Calculated properties

PBE gives the (110) surface of chalcopyrite CuInSe2 (space group I-42d) (8.3 Å film) an electron affinity of 4.42 eV. When CuInSe2 (chalcopyrite, I-42d) is measured, the electron affinity is 4.7 eV.
PW91 predicts that a (0001) film of Te (about 12 Å thick) has an electron affinity of 5.01 eV.
PBEsol+D3(BJ) predicts that a sheet of InGaSeTe (space group R3m) (2 layers) (remark: doubtful) has an electron affinity of 4.64 eV.
r2SCAN gives a NaCl-type SrO(110) slab (thickness t = 9.0 Å) an electron affinity of 1.04 eV. Experiment gives SrO (Fm-3m) an electron affinity of 1 eV.